Calculated properties

crystal; symmetry; case; theory; a [Å]; unit-cell edge length c [Å]; mean distance between the dopant and its 4 nearest neighbours [Å]; volumetric strain based on volume per atom [%]
stannite Cu2ZnGeSe4; I-42m; Co substituting for Cu, 1 in 8; r²SCAN; 5.604; 11.19; 2.389; 0.768